Calculations on Sr8TeSe3H8 in C2/m with r2SCAN meta-GGA yield an alloy formation enthalpy from the I4/mmm parent compounds Sr2TeH2 and Sr2SeH2 of 6.761 meV per atom.